First-principles data

When Hf substituting for Si near the interface between HfO2 and Si(001) (1.3 Å into the Si from interface 2, the lower (001) face of Si against HfO2, at a site bonded to 4 Si) is calculated with HSE06 (remark: one site in one model; a metastable level; includes a wider rearrangement of the stack), the optical (vertical) transition level ε_opt(-1→-2) above the valence band edge of Si is 1.37 eV, the structural relaxation energy after vertical charging, q = -1 to q = -2 is 0.31 eV, the optical (vertical) transition level ε_opt(-2→-1) above the valence band edge of Si is 0.64 eV, the structural relaxation energy after vertical charging, q = -2 to q = -1 is 0.41 eV and the ΔQ (-1/-2) is 5.5 amu^½ Å.
When a single Si vacancy in the near-interface region of Si2N2O on (001)-oriented Si (0.9 Å into the Si from interface 2, at a site bonded to 1 N + 1 O + 2 Si) is calculated with HSE06 (remark: one site in one model; a broken-symmetry spin state; this method missed its lab check), the optical (vertical) transition level ε_opt(+1→0) above the valence band edge of Si is 0.66 eV, the structural relaxation energy after vertical charging, q = +1 to q = 0 is 0.54 eV and the ΔQ (+1/0) is 3.1 amu^½ Å.
When near-interface V_O in an Al2O3/SiO2/Si(001) heterostructure (1.4 Å into the amorphous SiO2 from interface 4, the lower (001) face of Si against SiO2, at a site bonded to 2 Si) is calculated with HSE06 (remark: one site in one model; one charge is only metastable; this method missed its lab check), the optical (vertical) transition level ε_opt(+1→0) above the valence band edge of Si is 0.67 eV, the structural relaxation energy after vertical charging, q = +1 to q = 0 is 1.22 eV and the ΔQ (+1/0) is 12.2 amu^½ Å.
We ran HSE06 on N on O's site near the interface of SiO2 on Si(001) (1.3 Å into the amorphous SiO2 from interface 2, at a site bonded to 2 Si) (remark: one site in one model; one charge is only metastable; includes a wider rearrangement of the stack; this method missed its lab check) and found that its optical (vertical) transition level ε_opt(0→-1) above the valence band edge of Si is 0.52 eV, its structural relaxation energy after vertical charging, q = 0 to q = -1 is 0.78 eV and its ΔQ (0/-1) is 1.9 amu^½ Å.
We ran HSE06 on Sn on Si's site near the interface of Si4O5N2 on Si(001) (1.2 Å into the amorphous Si4O5N2 from interface 2, at a site bonded to 1 N + 3 O) (remark: one site in one model; a metastable level; includes a wider rearrangement of the stack; this method missed its lab check; includes rebonding) and found that its optical (vertical) transition level ε_opt(-2→-1) above the valence band edge of Si is 0.98 eV and its ΔQ (-1/-2) is 13.9 amu^½ Å.